Calculated properties

## ordered Ba0.5Sr0.25Ca0.25 in R3m, no. 160
r2SCAN results
DOS within ~0.2 eV of E_F: 1.321 states/eV per atom
mean Fermi speed: 2.394 10⁵ m/s

## Mn10Ge3Si3 in P-62m
r2SCAN results
lattice parameter a: 7.062 Å
lattice parameter c: 4.911 Å

## Pt2PdCu3 in P4/mmm, no. 123
PBEsol results
DOS within ~0.4 eV of E_F: 1.060 states/eV per atom

## VMoN in P4/nmm, no. 129, (100) surface plane, 4.3 Å thick layer
vdW-DF2 results
remark: doubtful: it includes the strain energy of another functional's geometry
surface energy: 2.29 J m-2

## AlFe9Si6 in P1, no. 1, middle one of the dopant pairs
r2SCAN results
DOS within ~0.4 eV of E_F: 0.588 states/eV per atom
spin polarisation near the Fermi level: -47.54 %
max. atomic spin moment m_s: 2.316 Bohr magnetons

## BaAgBiS3 in P21/m, no. 11
r2SCAN results
volume per atom: 26.4 Å³ per atom

## SrCuO6I in P312, no. 149
PBEsol results
volume per atom: 13.6 Å³ per atom

## GeSb3 in R-3m, no. 166
r2SCAN results
DOS within ~0.4 eV of E_F: 0.328 states/eV per atom